Computed values

r2SCAN+rVV10 with HSE06 band edges run on K₅AgO₂S (space group P4/mmm), F incorporated on the O sublattice, growth conditions most conducive to defect formation finished: midgap formation energy = 1.53 eV
r2SCAN with HSE06 band edges run on BaLa2ZnS5 (space group I4/mcm), La vacancy, in the growth that favours it most (remark: further charges may be stable) finished: midgap formation energy = 1.09 eV
r2SCAN with HSE06 band edges run on hexagonal Dy₂O₃, Dy interstitial, growth conditions most conducive to defect formation finished: midgap formation energy = 1.46 eV
r2SCAN with HSE06 band edges run on Cd₂Si₂AsP₃ (space group C2), C incorporated on the P sublattice, 2b site (0, 0.29, 0.5), under growth conditions most favorable to the defect finished: midgap formation energy = 1.89 eV
r2SCAN+rVV10 with HSE06 band edges run on Sr₄Se₃S (space group R3̄m), Br incorporated on the Se sublattice, 6c site (0, 0, 0.25), most favorable growth conditions for this defect finished: midgap formation energy = -1.40 eV
r2SCAN+rVV10 with HSE06 band edges run on Mg2Cd2TeSe3 (space group C2), Cd vacancy, in the growth that favours it most finished: midgap formation energy = 1.81 eV
r2SCAN+rVV10 with HSE06 band edges run on Ga₂TeS₂ (space group Cc), F incorporated on the Te sublattice, growth conditions most conducive to defect formation finished: midgap formation energy = 1.26 eV
r2SCAN with HSE06 band edges run on CdBeSe₂ (space group Pna2₁), Be interstitial, growth conditions most conducive to defect formation (remark: further charges may be stable) finished: midgap formation energy = 2.26 eV